Simulation summary

HSE06 hybrid DFT predicts that the (101) face of Mg2HgSe3 (Cc) (Mg2HgSe3-terminated, with Mg2HgSe3 beneath, from the bulk band edges) has an electron affinity χ of 4.26 eV. HSE06 hybrid DFT predicts that the (11-1) face of TiSn9O20 (C2/m) (terminated by 5 O, with 5 Sn beneath, from the bulk band edges) has an electron affinity χ of 5.99 eV. HSE06 hybrid DFT predicts that the (101) face of PrZnSbO (P4/nmm) (Sb-terminated, with ZnO beneath, from the bulk band edges) (remark: 4f levels left out) has an electron affinity χ of 3.78 eV. HSE06 hybrid DFT predicts that the (10-11) face of CaGa2As2 (R-3m) (Ga-terminated, with As beneath, from the bulk band edges) has an electron affinity χ of 2.87 eV. HSE06 hybrid DFT predicts that the (110) surface of K3ZnH5 (I4/mcm) (ending in K2H2 over K, from the bulk band edges) has an electron affinity χ of 0.07 eV. HSE06 hybrid DFT gives the (0001) surface of Al6(BO3)5F3 (P63/m) (ending in BO3 over 3 Al, from the bulk band edges) an electron affinity χ of 1.02 eV. HSE06 hybrid DFT predicts that the (010) face of Cu2InAlSeS3 (P1) (Se-terminated, with In beneath, from the bulk band edges) has an electron affinity χ of 3.98 eV. HSE06 hybrid DFT gives the (110) face of Gd3Y13O24 (C2) (O-terminated, with GdO beneath, from the bulk band edges) an electron affinity χ of 0.37 eV. r2SCAN+rVV10 predicts that the (130) face of Bi3InS6 (Cmc2_1) (S-terminated, with BiS beneath, from the bulk band edges) has an electron affinity χ of 4.15 eV. HSE06 hybrid DFT predicts that the (103) face of Ag3InAl2Se6 (I-4) (terminated by 3 Ag, with 2 Se beneath, from the bulk band edges) has an electron affinity χ of 4.25 eV. r2SCAN meta-GGA gives the (101) face of Li3RhH6 (Pnma) (terminated by H (out of LiH), with Li, Li (out of LiH) and 2 H beneath, from the bulk band edges) an electron affinity χ of 2.65 eV. HSE06 hybrid DFT predicts that the (11-20) face of Sr3CaMnO6 (R-3c) (terminated by 2 Sr, with 2 O beneath, from the bulk band edges) has an electron affinity χ of 0.40 eV. HSE06 hybrid DFT predicts that the (001) face of Zn2MoO4(TeO3) (P2_1) (Te-terminated, with O beneath, from the bulk band edges) has an electron affinity χ of 2.88 eV. r2SCAN meta-GGA gives the (001) face of BaMgSi (Pnma) (Ba-terminated, with Si beneath, from the bulk band edges) an electron affinity χ of 1.64 eV. HSE06 hybrid DFT gives the (100) face of CuCd2(PO4)2 (P-1) (terminated by half a layer of Cu, with O beneath, from the bulk band edges) an electron affinity χ of 3.69 eV. HSE06 hybrid DFT predicts that the (001) face of Sn2O(CN2) (Pccn) (terminated by half a layer of O, with N beneath, from the bulk band edges) has an electron affinity χ of 3.62 eV. r2SCAN+rVV10 gives the (0001) face of GeSb4Te6S (P-3m1) (Te-terminated, with Sb and S beneath, from the bulk band edges) an electron affinity χ of 4.34 eV. r2SCAN meta-GGA predicts that the (010) surface of CdGeN2 (Pna21) (ending in N over CdGe, from the bulk band edges) has an electron affinity χ of 4.69 eV. r2SCAN meta-GGA gives the (110) face of Cu2HgGeTeS3 (Cm) (terminated by half a layer of Hg, with Te beneath, from the bulk band edges) an electron affinity χ of 4.25 eV. r2SCAN meta-GGA gives the (101) face of CaZnO2 (Pnma) (Zn-terminated, with O beneath, from the bulk band edges) an electron affinity χ of 1.89 eV. HSE06 hybrid DFT predicts that the (112) surface of LiBiF4 (I41/a) (ending in F over 2 F, from the bulk band edges) has an electron affinity χ of 2.22 eV. HSE06 hybrid DFT predicts that the (010) surface of β-Ca2SiO4 (P21/c) (ending in half a plane of Ca2O2 over CaO2, Si, 2 O, Si, CaO2 and Ca2O2, from the bulk band edges) has an electron affinity χ of -0.86 eV. HSE06 hybrid DFT predicts that the (311) face of NaCl-type GaN (terminated by half a layer of N, with Ga beneath, from the bulk band edges) has an electron affinity χ of 4.57 eV. In the lab, GaN (P63mc) shows an electron affinity of 4.1 eV (n-type). r2SCAN+rVV10 gives the (0001) face of MnP2S6 (R3) (terminated by 3 S, with P beneath, from the bulk band edges) an electron affinity χ of 5.62 eV.